First-principles data

Y2FeRh3 in P63/mmc, (10-10) surface / r²SCAN / electron work function 3.3 eV
Au2Sc(110) in I4/mmm / r²SCAN / electron work function 4.2 eV
CdFe2(100) in Fd-3m / r²SCAN / electron work function 4.0 eV
AlMnPt(11-20) in P63/mmc / r²SCAN / electron work function 4.7 eV
CHo2Te(10-14) in R-3m / r2SCAN+rVV10 / electron work function 3.7 eV
Ru4SiV3(10-11) in R-3m / r²SCAN / electron work function 4.3 eV
Ag2Au2In(010) in C2/c / r²SCAN / electron work function 4.5 eV
Ge7Ni4Ti4(301) in I4/mmm, no spin / GGA-PBEsol / electron work function 4.6 eV
BCoEr(103) in Pnma, no spin / r²SCAN / electron work function 3.6 eV
Cr2Ge5Ti4(001) in Ibam, no spin / GGA-PBEsol / electron work function 4.2 eV
Fe3GaSn2(10-11) in P6/mmm / r²SCAN / electron work function 4.5 eV
In2Y3Zn(103) in P4/mmm / GGA-PBEsol / electron work function 3.7 eV
GeNi5(110) in Cmme / r²SCAN / electron work function 4.9 eV
CaFeO3(001) in Pnma / r²SCAN / electron work function 5.7 eV
As2CaNi2(105) in I4/mmm, no spin / r²SCAN / electron work function 3.5 eV
GaNiTa4(201) in P4/mcc, no spin / r²SCAN / electron work function 4.1 eV